DFT results

r²SCAN+rVV10 shifted to the HSE06 gap gives C14H9Cl3N2 [P-1] a direct absorption onset at α = 1 μm⁻¹ of 4.49 eV, a calculated E_onset − Eg of 0.09 eV, a direct absorption onset at α = 10 μm⁻¹ of 4.56 eV, a direct absorption coefficient at 589 nm of 0.00 per μm and an ideal solar cell efficiency for a 0.5 μm thick absorber with direct absorption only of 0.0 %.